Simulation summary

crystal, space group, system, theory, remark, result, observed
ordered ferroelectric HfZrO4, -, "interstitial tantalum diffusion, charge state +5", r2SCAN, "The r2SCAN search in the smaller supercell gave a path whose top lies 0.3 eV above this path's highest saddle in that same cell; r2SCAN's barrier changed by -0.65 eV from the smaller supercell to the larger, so it may not be converged in the cell's size", "migration barrier height along [1 0 -1] 2.46 eV; upper limit of the migration energy within the (0 1 0) plane 2.60 eV; E_m (3D, upper bound) 3.11 eV", -
θ-Al2O3, -, "vacancy-assisted diffusion of substitutional calcium on aluminum sites, charge state -4", r2SCAN, "r2SCAN's barrier changed by +0.33 eV from the smaller supercell to the larger, so it may not be converged in the cell's size", "migration barrier height along [0 1 0] 2.96 eV; maximum E_saddle among steps that move the dopant 2.16 eV; upper limit of the migration energy within the (0 0 1) plane 3.35 eV; E_m (3D, upper bound) 3.47 eV", -
3C-SiC, -, "interstitial antimony diffusion, charge state +3", CCSD(T) embedded in RPA+, "r2SCAN's barrier changed by -0.59 eV from the smaller supercell to the larger, so it may not be converged in the cell's size; In r2SCAN a form with the displaced host atom further from the guest, or the host further rearranged, lies up to 0.5 eV below the lowest compact form; The region's orbitals weren't clearly set apart from the rest in both structures, so the two regions may not be alike; this method missed its lab check", migration energy for three-dimensional diffusion 3.55 eV, -
bixbyite Sc2O3, -, "interstitial sodium diffusion, charge state +1", RPA+ on r²SCAN's orbitals, this method missed its lab check, migration energy for three-dimensional diffusion 1.63 eV, -
bulk 2H-MoS2, -, "interstitial lithium diffusion, charge state +1", CCSD(T) embedded in RPA+, The program warned of gap_may_close; this method missed its lab check, hopping barrier within the (0 0 1) plane 0.53 eV, -
β-Ga2O3, -, "interstitial silicon diffusion, charge state +4", r2SCAN, "In r2SCAN a form with the displaced host atom further from the guest, or the host further rearranged, lies up to 0.2 eV below the lowest compact form; this method missed its lab check", E_mig for diffusion along [0 0 1] 1.32 eV, -
ZnTe, -, "interstitial platinum diffusion, charge state 0", r2SCAN, this method missed its lab check, migration energy for three-dimensional diffusion 0.55 eV, -
hcp Ti, -, vacancy-assisted diffusion of substitutional silver on titanium sites, r2SCAN, -, "barrier to migration along the (0 0 1) plane 0.78 eV; maximum E_saddle among steps that move the dopant 0.78 eV; E_m (3D, upper bound) 0.95 eV; diffusion activation energy 2.97 eV; vacancy formation energy 2.34 eV; binding energy between a solute atom and a vacancy (positive if favourable) 0.15 eV", "Ti (β, Im-3m): activation energy of diffusion 1.8647 eV (for Ag, above about 1200 C, radioactive tracer)"
orthorhombic YF3, -, "interstitial tungsten diffusion, charge state +2, unpaired electrons: 2", r2SCAN, -, "migration barrier height along [0 1 0] 1.79 eV; E_m (3D, upper bound) 2.21 eV", -
zinc-blende BN, -, "interstitial carbon diffusion, charge state +2", HSE06, this method missed its lab check, migration energy for three-dimensional diffusion 1.58 eV, -
LiTaO3, -, "N migration by the interstitial mechanism, rhombohedral, charge +3", r2SCAN, this method missed its lab check, hopping barrier within the (0 0 1) plane 0.84 eV, -
H-type La2Si2O7, "P-1, triclinic", "v_La migration, ion charge: 3, path: the easiest", r²SCAN on a learned potential's paths, -, migration energy ΔE_m 2.91 eV, -
SiGe, F-43m, "Mn migration by the interstitial mechanism, ordered zinc-blende, charge +1, unpaired electrons: 4", HSE06, -, migration barrier in all three dimensions 0.55 eV, -
Mo, -, vacancy-assisted diffusion of substitutional indium on molybdenum sites, r2SCAN, -, migration barrier in all three dimensions 1.70 eV; maximum E_saddle among steps that move the dopant 0.55 eV; diffusion activation energy 4.15 eV; vacancy formation energy 3.07 eV; binding energy between a solute atom and a vacancy (positive if favourable) 0.61 eV, -
zinc-blende BAs, -, "interstitial chromium diffusion, charge state +1, unpaired electrons: 5", r2SCAN, -, migration barrier in all three dimensions 1.71 eV, -
bulk 2H-WSe2, -, "interstitial argon diffusion, charge state 0", HSE06, "r2SCAN's barrier changed by -0.32 eV from the smaller supercell to the larger, so it may not be converged in the cell's size", barrier to migration along the (0 0 1) plane 1.60 eV, -
AlAs, -, "Cu migration by the interstitial mechanism, zinc-blende, charge +1", HSE06, -, migration energy for three-dimensional diffusion 0.33 eV, -
tetragonal SrTiO3, -, "interstitial carbon diffusion, charge state +4", r2SCAN, this method missed its lab check, migration energy for three-dimensional diffusion 2.12 eV, -
orthorhombic Cd(VO)2(PO4)2, "Fdd2, orthorhombic", "Va_Cd migration, ion charge: 2, path: the easiest", HSE06 on a learned potential's paths, -, migration energy ΔE_m 2.87 eV, -
FeB, Cmcm, "B migration by the vacancy mechanism, path: the easiest", r²SCAN on a learned potential's paths, -, migration energy ΔE_m 0.69 eV, -
TiO2, I41/amd, "Mo migration by the interstitial mechanism, anatase, charge +4", r2SCAN, "If the spin changes on the way, to 2 unpaired electrons, the barrier in r2SCAN could be as low as 1.45 eV; If the spin changes on the way, to 2 unpaired electrons, the barrier in HSE06 could be as low as 1.45 eV", migration barrier in all three dimensions 1.78 eV, -
rutile SnO2, -, "v_O migration, charge state +2", RPA+ on HSE06's orbitals, not checked against measurements, migration energy for a next-nearest-neighbour jump of 2.92 Å 1.40 eV, -
rutile GeO2, -, "interstitial potassium diffusion, charge state +1", r2SCAN, -, "migration barrier height along [0 0 1] 0.24 eV; E_m (3D, upper bound) 2.26 eV", -
orthorhombic Si2N2O, -, "interstitial hafnium diffusion, charge state +2, unpaired electrons: 2", HSE06, -, migration barrier height along [0 0 1] 1.29 eV, -
Si, -, "interstitial tantalum diffusion, charge state 0, unpaired electrons: 1", CCSD(T) embedded in RPA+, "If the spin changes on the way, to 3 unpaired electrons, the barrier in r2SCAN could be as low as 2.43 eV; If the spin changes on the way, to 3 unpaired electrons, the barrier in HSE06 could be as low as 2.36 eV; HSE06's own value at that k-point differs by 0.44 eV from that with the cell's usual sampling, so the defect's levels disperse or its state differs; The program warned of gap_may_close; The program warned of embedding_orbital_count_uncertain and gap_may_close", migration energy for three-dimensional diffusion 2.79 eV, -
ilmenite-type ZnSiO3, -, "v_Zn migration, ion charge: 2, path: the easiest", r²SCAN on a learned potential's paths, -, migration energy ΔE_m 0.40 eV, -
cubic Cd4TeSe3, "P-43m, cubic", "interstitial selenium diffusion, path: the easiest", r²SCAN+rVV10 on a learned potential's paths, -, migration energy ΔE_m 0.46 eV, -
Ge, -, "interstitial oxygen diffusion, charge state 0", HSE06, At the highest saddle the closed shell isn't the lowest electronic state, migration energy for three-dimensional diffusion 2.25 eV, -
orthorhombic PbZrO3, "Amm2, orthorhombic", "v_Pb migration, ion charge: 2, path: the easiest", HSE06 on a learned potential's paths, -, migration energy ΔE_m 2.86 eV, -
monoclinic HfO2, -, "interstitial iron diffusion, charge state 0, unpaired electrons: 2", RPA+ on r²SCAN's orbitals, this method missed its lab check, hopping barrier within the (1 0 0) plane 2.59 eV, -
HfSiO4, I41/amd, "N migration by the interstitial mechanism, zircon-type, charge +3", HSE06, -, migration barrier in all three dimensions 2.66 eV, -
rhombohedral CaAl2O(BO3)2, "R-3c, rhombohedral", "interstitial calcium diffusion, ion charge: 2, path: the easiest", r²SCAN on a learned potential's paths, -, migration energy ΔE_m 1.11 eV, -